According to r²SCAN+rVV10, Ba4SnTeI2 [P2/m] has a states at Fermi level with spin-orbit coupling of 0.13 per eV per atom.
At the r²SCAN+rVV10 level, Tl$_{3}$Bi$_{2}$Cl$_{6}$F$_{3}$ [No. 150] shows a nearest neighbours (Bi–F) of 2.35 Å, a nearest neighbours (Bi–Cl) of 2.62 Å, a nearest neighbours (Tl–F) of 2.97 Å and a nearest neighbours (Tl–Cl) of 3.24 Å.
At the r2SCAN meta-GGA level, Pd$_{12}$Au$_{3}$In [No. 123] shows a formation energy of -0.2 eV per atom.
At the r²SCAN+U level, Ag2NiPdF6 [P-1] shows a log moment slope with log volume of -0.04 and a hydrostatic bulk modulus of 51.4 GPa.